With ωB97M-V//r²SCAN+rVV10, we obtain for the reaction HfCl2* + F* + HCl(g) → HfCl3* + HF(g) at a top Hf atom (originally bonded to 6 F) on amorphous HfF4 (1.39 nm² cell) (remark: not checked against measurements; a state may be metastable; one site of one small amorphous model) a ligand-uptake reaction energy of 0.43 eV.
Calculations on the reaction Al* + F* + HBr(g) → AlBr* + HF(g) at a top Al atom (originally bonded to 4 F and 2 O) on amorphous AlOF (in a rebuilt form of the surface, 1.39 nm² cell) with r²SCAN+rVV10 (remark: not checked against measurements; one site of one small amorphous model) yield a ligand-uptake reaction energy of 0.22 eV.
With HSE06-D3(BJ)//r²SCAN+rVV10, we obtain for the reaction Hf* + F* + Hacnac(g) → Hf(acnac)* + HF(g) (acnac = 4-iminopent-2-en-2-olate) at a top Hf atom (originally bonded to already come out onto the surface, 6.3 Å from its site, and has 6 F) on fluorinated monoclinic HfO2(-111), with 18.3 F per nm² (in a rebuilt form of the surface, 1.31 nm² cell) (remark: not checked against measurements; the surface has many rebuilt forms, and lower ones may exist; the surface is metastable, as it has a lower form) a ligand-uptake reaction energy of -0.81 eV.
With RPBE//r²SCAN+rVV10, we obtain for the reaction Al(hfac)* + F* + Hhfac(g) → Al(hfac)2* + HF(g) at a top Al atom (originally bonded to 2 O and 2 F) on amorphous Al2O3 with 7.2×10¹⁴ F atoms/cm² (A = 1.11 nm² per surface cell) (remark: not checked against measurements; a state may be metastable; crowded by its periodic images; one patch of a glass that a learned potential made; the surface is metastable, as it has a lower form) a ligand-uptake reaction energy of 0.92 eV.
With HSE06-D3(BJ)//r²SCAN+rVV10, we obtain for the reaction Al* + F* + HCl(g) → AlCl* + HF(g) at a top Al atom (originally bonded to 5 F) on amorphous AlF3 (1.39 nm² cell) (remark: not checked against measurements; one site of one small amorphous model) a ligand-uptake reaction energy of 0.23 eV.
Calculations on the reaction Sn(HCOO)* + F* + HCOOH(g) → Sn(HCOO)2* + HF(g) at a top Sn atom (originally bonded to 5 O and 1 F) on SnO2(110) (rutile, fluorinated, F coverage 9.3 nm⁻²) (A = 1.29 nm² per surface cell) with rev-vdW-DF2//r²SCAN+rVV10 (remark: not checked against measurements; a state may be metastable; sensitive to the slab's thickness) yield a ligand-uptake reaction energy of 0.82 eV.
With HSE06-D3(BJ)//r²SCAN+rVV10, we obtain for the reaction Ga(CH3COO)2* + CH3COOH(g) → Ga(CH3COO)3* + H* (on O) at a top Ga atom (originally bonded to 3 O) on unmodified β-Ga2O3(010) surface (A = 1.37 nm² per surface cell) (remark: not checked against measurements; a state may be metastable; the surface is metastable, as it has a lower form) a ligand-uptake reaction energy of -1.91 eV.
Calculations on the reaction Zr* + F* + CH3OH(g) → Zr(OCH3)* + HF(g) at the added Zr atom (originally bonded to 6 F) on β-ZrF4(100) with one added ZrF4 unit (1.54 nm² cell) with RPBE//r²SCAN+rVV10 (remark: not checked against measurements; a state may be metastable) yield a ligand-uptake reaction energy of 0.48 eV.
With HSE06-D3(BJ)//r²SCAN+rVV10, we obtain for the reaction Zr(acac)2* + F* + Hacac(g) → Zr(acac)3* + HF(g) at a top Zr atom (originally bonded to already come out onto the surface, 6.4 Å from its site, and has 6 F) on fluorine-terminated m-ZrO2(-111) with a F surface density of 18.0 nm⁻² (after surface restructuring, in a cell of 1.33 nm²) (remark: not checked against measurements; crowded by its periodic images; includes a rearrangement of the surface; the surface has many rebuilt forms, and lower ones may exist; the surface is metastable, as it has a lower form) a ligand-uptake reaction energy of 0.10 eV.
Calculations on the reaction Zr(CH3)* + F* + CH4(g) → Zr(CH3)2* + HF(g) at a top Zr atom (originally bonded to 6 F) on β-ZrF4(100) (1.54 nm² cell) with HSE06-D3(BJ)//r²SCAN+rVV10 (remark: not checked against measurements) yield a ligand-uptake reaction energy of 2.48 eV.
Calculations on the reaction ZnCl2* + TMEDA(g) → ZnCl2(TMEDA)* (TMEDA = tetramethylethylenediamine) at a top Zn atom (originally bonded to 3 O) on clean w-ZnO(10-10) (A = 1.34 nm² per surface cell) with r²SCAN+rVV10 (remark: not checked against measurements; a state may be metastable) yield a ligand-uptake reaction energy of -1.87 eV.
With HSE06-D3(BJ)//r²SCAN+rVV10, we obtain for the reaction Ga(hfac)* + F* + Hhfac(g) → Ga(hfac)2* + HF(g) at a top Ga atom (originally bonded to 5 F) on non-crystalline GaF3 (A = 1.39 nm² per surface cell) (remark: not checked against measurements; crowded by its periodic images; one site of one small amorphous model) a ligand-uptake reaction energy of 0.20 eV.
With rev-vdW-DF2//r²SCAN+rVV10, we obtain for the reaction In(acac)* + F* + Hacac(g) → In(acac)2* + HF(g) at a top In atom (originally bonded to 6 F) on InF3 (01-12) surface (A = 1.17 nm² per surface cell) (remark: not checked against measurements; a state may be metastable; crowded by its periodic images) a ligand-uptake reaction energy of 0.14 eV.
Calculations on the reaction InH2* + F* + H2(g) → InH3* + HF(g) at a top In atom (originally bonded to 3 O and 3 F) on fluorinated In2O3(111) surface of the bixbyite phase at a F coverage of 3.4 nm⁻² (A = 1.78 nm² per surface cell) with rev-vdW-DF2//r²SCAN+rVV10 (remark: not checked against measurements; a state may be metastable) yield a ligand-uptake reaction energy of 1.45 eV.